Within HISS, PdCu<sub>4</sub>In (F-43m) is found to have a DOS within ~0.4 eV of E<sub>F</sub> of 0.230 states/eV per atom.